| Crystal | System | Functional | Remark | Energy of the initial state relative to the neutral site alone and H2 in the gas [eV] | Energy of the transition state relative to the neutral site alone and H2 in the gas [eV] | Energy of the final state relative to the neutral site alone and H2 in the gas [eV] |
|---|---|---|---|---|---|---|
| regular bond between Si and O near the interface of monoclinic HfO2(001) on non-crystalline SiO2 | 0.6 Å into the amorphous SiO2 from interface 2, total charge 0, reaction: Si-O + H2 → Si-H + H-O | HISS | one path at one site in one model; the bonds that change differ from those named; not checked against measurements | 0.00 | 3.15 | 2.12 |